First-principles data

crystal, symmetry, case, functional, remark, result
wurtzite-derived MoN₄Zn₃, -, -, G0W0 with the Bethe-Salpeter equation (from r²SCAN), -, lowest direct exciton energy (G0W0+BSE) 3.26 eV; calculated exciton binding energy E_b accounted for in the optical band gap 0.31 eV
monoclinic rhenium germanide (ReGe₂), "C2/m, No. 12", -, r²SCAN, -, bulk modulus B 172 GPa
monoclinic Nb₂O₁₃Se₄, "Pc, No. 7", -, HSE, -, magnetic moment per atom 0.00 μB per atom
monoclinic barium gallium oxide (Ba₄GaO), "P2₁/m, No. 11", -, r²SCAN, -, formation energy from the elements -1.06 eV/atom
CaYMg6, Amm2, (122) surface, r²SCAN, -, surface energy σ 0.80 J/m2
triclinic Ba₈O₃₂Sr₇Tc, "P1, No. 1", -, r²SCAN, -, ρ 5.08 g/cc; formation energy with respect to competing phases 131 meV/atom; cohesive energy 4.62 eV/atom
cubic bismuth palladium sulfide (BiPdS), "P2₁3, No. 198", -, RPBE, on (100), double-layer capacitance (RPBE) 15.7 μF/cm²; E_pzc from RPBE -0.37 V
tetragonal magnesium zinc tin arsenide (MgZn₇Sn₈As₁₆), "I-4, No. 82", -, HSEsol, -, calculated energy gap 0.77 eV
Hf4Mn2In5, P2/m, -, r²SCAN, -, lowest antisite pair formation energy 1.00 eV
triclinic hafnium nitride (Hf₇N₈), "P-1, No. 2", -, r²SCAN+rVV10, -, elongation of the crystal's equilibrium form 1.02; flatness of the Wulff construction 1.042; fraction of the Wulff shape covered by the predominant {hkl} family 29 %; average surface energy of the equilibrium crystal shape 1.93 J/m2; formation energy of a 5 nm nanoparticle -1.778 eV/atom; sphericity of the equilibrium crystal shape 0.84
tetragonal silver cadmium aluminum telluride (AgCd₂AlTe₄), "I-42m, No. 121", vanadium incorporated on the aluminum sublattice, "the study of a defect (r²SCAN+rVV10, against HSE06's band edges)", -, "defect formation energy E_f (E_F at midgap, most favorable chemical potentials) 0.91 eV"
orthorhombic cesium silver tantalum selenide (Cs₂AgTaSe₄), "Fddd, No. 70", (011)-oriented surface, r²SCAN, -, surface energy σ 0.13 J/m2